Computed values

formula  space group  system  functional  remark  result
amorphous Ga-Zn oxide (Ga:Zn = 1:2)  -  Ga atom (bonded to 4 O; 3.61 Å from the defect) at interstitial H (charge -1; as H on metal; nearest metals Zn at 1.7 Å, Zn at 1.8 Å, Zn at 1.9 Å, Zn at 2.6 Å and Zn at 3.3 Å)  LAK on r²SCAN geometries  such values missed their lab check; a learned potential made the glass; usually not the lowest form at this charge  ⁷¹Ga QCC (C_Q) -3.9 MHz
amorphous In-Ga-Zn oxide (In:Ga:Zn = 3:1:1)  -  O atom (bonded to 2 In, 1 Ga and 2 Zn; 2.91 Å from the defect) at an O vacancy (charge 0; the missing O was bonded to 2 In and 2 Zn; nearest metals Zn at 1.4 Å, Zn at 1.5 Å, In at 2.4 Å, In at 2.6 Å and Zn at 3.6 Å)  r2SCAN meta-GGA  not checked against measurements; a learned potential made the glass; with the core hole its sign may differ  initial-state O 1s core-level shift (CLS) from the mean O binding energy in the defect-free film -0.23 eV; initial-state O 1s core-level binding energy shift relative to the same atom in the defect-free structure -0.03 eV
amorphous In-Ga-Zn oxide (In:Ga:Zn = 2:1:1)  -  O atom (bonded to 1 In and 2 Ga; 2.84 Å from the defect) at interstitial H (charge -1; as H on metal; nearest metals In at 1.8 Å, Ga at 1.9 Å, Ga at 2.7 Å, Ga at 3.2 Å and In at 3.2 Å)  HSE06 on r²SCAN geometries  such values missed their lab check; a learned potential made the glass; the structure isn't a minimum in HSE06; usually not the lowest form at this charge; includes a lasting rearrangement of the glass  ¹⁷O quadrupolar coupling constant C_Q 5.99 MHz
GaAs  F4̄3m  periodically ordered alloy containing 1 P_As per 8 As lattice sites, charge-neutral Ga₈As₇P cell with F4̄3m symmetry, sheared on the (111) plane in the [112̄] direction, remaining stresses relaxed to zero  r2SCAN meta-GGA  -  elastic strain energy per atom at a shear strain of 21% 98.9 meV atom⁻¹; elastic strain energy per atom at a shear strain of 24.5% 128.7 meV atom⁻¹; elastic strain energy per atom at a shear strain of 28% 160.4 meV atom⁻¹; elastic strain energy per atom at a shear strain of 31.5% 193.1 meV atom⁻¹; elastic strain energy per atom at a shear strain of 35% 226.5 meV atom⁻¹; elastic strain energy per atom at a shear strain of 38.5% 259.8 meV atom⁻¹
solid Re(C9H18N)O3 (C9H18N has SMILES CC1(C)CCCC(C)(C)[N-]1)  -  molecular crystal, space group Pnma, 4 formula units per primitive cell  rev-vdW-DF2  this method missed its lab check on differences between like compounds; this functional's sublimation energies depend on the pseudopotentials  electronic energy change on sublimation (no vibrational terms) 108.9 kJ/mol; latent heat of sublimation at 298 K 104.4 kJ/mol; energy required to separate the crystal into isolated molecules frozen at their crystal geometry 111.9 kJ/mol; energy change on relaxing an isolated molecule from its crystal geometry -3.1 kJ/mol
Al(acac) adsorbed on Al/Cu-terminated θ-CuAl2(101)  -  acac: acetylacetonate  optB88-vdW//rev-vdW-DF2  the same calculation in rev-vdW-DF2 missed its lab check  formation energy taking Al(s), CH₄(g), H₂O(g) and H₂(g) as the reference states 2.96 eV
a-GaZnO (Ga:Zn = 2:1)  -  Ga atom (bonded to 4 O and 1 H; to 5 O without the defect; 1.77 Å from the defect) at an O vacancy holding two H (charge 0; as two H on metals; the missing O was bonded to 2 Ga and 2 Zn; nearest metals Zn at 1.7 Å, Ga at 2.0 Å, Ga at 2.2 Å, Zn at 2.4 Å and Zn at 3.5 Å)  HSE06 on r²SCAN geometries  such values missed their lab check; a learned potential made the glass  ⁷¹Ga QCC (C_Q) 23.1 MHz
alpha-Al₂O₃  R3̄c  Mg_Al–Zn_Al pair, charge 0, spin 1, about C1 symmetry, nucleus: Zn with 6 O at 1.92 to 2.24 Å, part of the defect, 2.24 Å from the atom with the most spin  HSE06 hybrid DFT  -  spin-up minus spin-down electron count in the atom's Voronoi cell 0.137 electrons; s contribution to the site's PAW-sphere spin magnetisation -0.026 electrons; p-projected spin magnetization within the atom's PAW sphere -0.022 electrons; d-orbital spin population in the atom's PAW sphere 0.188 electrons